| compound | system | method | remark | result |
|---|---|---|---|---|
| gaseous SnMe3 | name: trimethyltin | PBE0-D3(BJ)//ωB97X-D3(BJ) | not checked against measurements | ionization energy without geometry relaxation 7.18 eV; adiabatic IP 6.29 eV; vertical first electron affinity 0.83 eV; electron affinity (adiabatic) 1.47 eV; E(neutral) − E(anion) at the anion's equilibrium geometry 1.87 eV |
| cubic diamond (carbon) | Ge substitutional (Ge_C), neutral, defect concentration 1 × 10²⁰ cm⁻³ | HSE06 (partly with r2SCAN force constants) + T-matrix and Boltzmann transport | the same calculation in r2SCAN missed its lab check | phonon thermal conductivity at 300 K with the defect's mass mismatch but unchanged force constants 663 W/(m·K); LTC at 300 K with the defect modelled solely by changes in interatomic force constants 1330 W/(m·K) |